{"compound": "rhombohedral ordered AlP0.5As0.5", "space_group": "R3m", "system": "(11-20) face, 9.9 Å film", "method": "GGA-PBEsol", "ionization energy [eV]": 5.50}
{"compound": "CuPt-ordered GaP0.5As0.5", "system": "(11-20) face, 7.8 Å film", "method": "GGA-PBEsol", "ionization energy [eV]": 5.15}
{"compound": "Sn2S3Se", "space_group": "Pm", "system": "sheet, 4 layers", "method": "PBE+D3(BJ)", "remark": "doubtful", "ionization energy [eV]": 6.35}
{"compound": "SiO2", "system": "(110) film, about 12 Å thick, with S for the outermost O", "method": "HSE06@PBE", "ionization energy [eV]": 7.96}
{"compound": "alpha-quartz GeO2", "system": "(0001) face, 9.5 Å film", "method": "AM05", "ionization energy [eV]": 8.13}
{"compound": "trigonal ordered GaTe0.5Se0.5", "space_group": "P3m1", "system": "ultrathin sheet, 3 layers", "method": "r²SCAN", "remark": "doubtful", "ionization energy [eV]": 4.61}
{"compound": "tetragonal zircon BiVO4", "system": "(110) face, 10.5 Å film", "method": "BLYP", "ionization energy [eV]": 7.51}
{"compound": "tetragonal Li2ClF", "space_group": "P4/mmm", "system": "(110) face, 7.2 Å film", "method": "r2SCAN+D3(BJ)", "remark": "doubtful: the cells may differ in a second way, such as a distortion that only some of them made, so their differences needn't come from the stated change", "ionization energy [eV]": 7.73}
{"compound": "monoclinic SnPtS2Se2", "space_group": "Pm", "system": "ultrathin sheet, 2 layers", "method": "GGA-PBEsol", "remark": "doubtful", "ionization energy [eV]": 5.87}
{"compound": "vacancy-ordered double perovskite Cs2TeCl6", "system": "(111) face, 18.1 Å film", "method": "HSE06@PBE", "ionization energy [eV]": 6.55}
{"compound": "hexagonal MoSeTe", "space_group": "P63mc", "system": "ultrathin sheet, 3 layers", "method": "DFT-LDA", "remark": "doubtful", "ionization energy [eV]": 5.65}
{"compound": "rhombohedral ZnGeN2", "space_group": "R3m", "system": "(11-20) face, 4.8 Å film", "method": "LDA+U", "ionization energy [eV]": 6.04}